crystal  space group  system  functional  remark  result
FeRuPt$_4$Ni$_4$  P4mm, tetragonal  +0.75% biaxial strain in the (110) plane  MACE-MPA-0 (machine-learned potential)  -  energy relative to the unstrained structure 1.295 meV per atom; average in-plane stress (σ$_{xx}$ + σ$_{yy}$)/2 (tensile > 0) 2.038 GPa
CaAgSb  Pnma, orthorhombic  +0.5% biaxial strain in the (001) plane  DFT (PBEsol)  -  energy relative to the unstrained structure 0.261 meV per atom; average in-plane stress (σ$_{xx}$ + σ$_{yy}$)/2 (tensile > 0) 0.444 GPa
Cs$_2$PdF$_3$Br  Amm2, orthorhombic  -0.75% biaxial strain in the (001) plane  r2SCAN meta-GGA  -  energy relative to the unstrained structure 0.453 meV per atom; average in-plane stress (σ$_{xx}$ + σ$_{yy}$)/2 (tensile > 0) -0.268 GPa
orthorhombic CsPbBr$_3$  -  -2% uniaxial strain along [001]  MACE-MPA-0 (machine-learned potential)  -  energy relative to the unstrained structure 0.717 meV per atom; σ (uniaxial, tension positive) -0.274 GPa
Co4N  Pm-3m  -1% uniaxial strain along [001]  DFT (PBEsol)  -  energy relative to the unstrained structure 1.225 meV per atom; σ (uniaxial, tension positive) -4.027 GPa
monoclinic BaBiO$_3$  C2/m, monoclinic  +5.4% shear strain between [010] and [100]  r2SCAN meta-GGA  -  energy relative to the unstrained structure 5.657 meV per atom; τ$_{shear}$ 2.284 GPa
Li$_3$PO$_4$  Pnma, orthorhombic  +2% biaxial strain in the (010) plane  PET-OMAD-S (machine-learned potential)  -  energy relative to the unstrained structure 2.683 meV per atom; average in-plane stress (σ$_{xx}$ + σ$_{yy}$)/2 (tensile > 0) 2.202 GPa
Ca$_6$SnSiO$_2$  P4/mmm, tetragonal  +1.2% biaxial strain in the (110) plane  SOGGA11  -  energy relative to the unstrained structure 1.457 meV per atom; average in-plane stress (σ$_{xx}$ + σ$_{yy}$)/2 (tensile > 0) 1.146 GPa
TiRuSi  Pnma, orthorhombic  -2% uniaxial strain along [010]  HSE06 hybrid DFT  -  energy relative to the unstrained structure 3.580 meV per atom; σ (uniaxial, tension positive) -3.780 GPa
RhLi$_7$  Fm$\bar{3}$m, cubic  +2.25% shear strain between [001] and [110]  PET-MAD-S 1.6 (machine-learned potential)  -  energy relative to the unstrained structure 0.346 meV per atom; τ$_{shear}$ 0.361 GPa
C$_4$H$_4$N$_8$O$_2$  P2$_1$/c, monoclinic  +2.4% uniaxial strain along [001], other dimensions held  r²SCAN+D3(BJ)  -  energy relative to the unstrained structure 0.565 meV per atom; σ (uniaxial, tension positive) 0.723 GPa
MnRh$_2$WO$_8$  Cmmm, orthorhombic  -2.4% biaxial strain in the (100) plane  r2SCAN meta-GGA  doubtful  energy relative to the unstrained structure 23.16 meV per atom
LaY$_3$Co$_2$In$_2$  Cm, monoclinic  +2% biaxial strain in the (001) plane, other dimensions held  PET-OMat-S (machine-learned potential)  -  energy relative to the unstrained structure 7.254 meV per atom; average in-plane stress (σ$_{xx}$ + σ$_{yy}$)/2 (tensile > 0) 2.216 GPa
SiGe4C3  I-42m  +4.5% biaxial strain in the (100) plane, other dimensions held  GFN1-xTB (tight binding)  -  energy relative to the unstrained structure 48.59 meV per atom; average in-plane stress (σ$_{xx}$ + σ$_{yy}$)/2 (tensile > 0) 10.36 GPa
Y6ScGaN8  P2/m  +1.5% biaxial strain in the (001) plane  DFT (PBEsol)  -  energy relative to the unstrained structure 6.838 meV per atom; average in-plane stress (σ$_{xx}$ + σ$_{yy}$)/2 (tensile > 0) 5.483 GPa
B2 CoGa  Pm-3m  +1.5% biaxial strain in the (111) plane, other dimensions held  PET-OMat-S (machine-learned potential)  -  energy relative to the unstrained structure 6.509 meV per atom; average in-plane stress (σ$_{xx}$ + σ$_{yy}$)/2 (tensile > 0) 5.568 GPa